A 2D slab of TaPtAs₂Br₂ [#6] (2 layers thick) was studied in PBE+D3(BJ), where its mean NN distance equals 2.594 Å, its thickness between the outermost atoms equals 11.26 Å and its avg. interlayer spacing equals 6.891 Å.

1T-HfS₂ was studied in LDA, where its calculated Eg equals 0.67 eV. Measurements on it find a band gap of 1.96 eV.